Calculated properties

MnVO2S2 (Pm), at 12 GPa | PBEsol | DOS within ~0.2 eV of EF 0.584 states/eV per atom | spin polarisation in the vicinity of the Fermi level -42.27 % | largest single-site spin moment (m_max) 2.141 μ_B
NbSe2, two-dimensional crystal, uniaxial ΔL/L0 = +1.2% along the in-plane direction orthogonal to a shortest lattice vector | rSCAN | work function φ 5.71 eV